Calculated properties

Task: estimate the DFT-PBEsol result for the tantalum vanadium oxide TaVO4 (space group I41md) (fixed TaNbO4 cell).
Answer: mean nearest-neighbour distance 1.994 Å and average nearest-neighbor distance at the 6-coordinate V site 2.041 Å